Calculated properties

When interstitial Fe in wurtzite ZnO (P63mc) (charge +3, 5 unpaired electrons) is calculated with DFT (r2SCAN), the nearest-neighbor Fe–O distance is 1.84 Å, the k_stretch(Fe–O) for the nearest O is 15.1 eV/Å², the distance from Fe to each of its 2nd to 3rd closest O neighbors is 1.90 Å, the bond-stretching force constant between iron and each of its 2nd to 3rd closest oxygen atoms is 10.4 eV/Å², the 4th shortest Fe–O interatomic distance is 1.98 Å and the spring constant along the line from iron to the 4th closest oxygen atom is 6.3 eV/Å².